Simulation summary

crystal  system  functional  remark  min. Hf-O bond distance [Å]  largest bond length d(Hf–O) [Å]  r(Hf_surf–O_ads) [Å]
a-HfO₂ with OH coverage of 6.7 nm⁻²  surface Hf atom (bonded to 7 O, and to O of the adsorbate; 2.5 Å below the adsorbate-free surface's top heavy atom) beside intact adsorbed Si(OEt)4, at a coverage of 0.84/nm²  r2SCAN+rVV10  one small patch, and a learned potential made the glass; a bond of the surface opens  2.02  2.58  2.33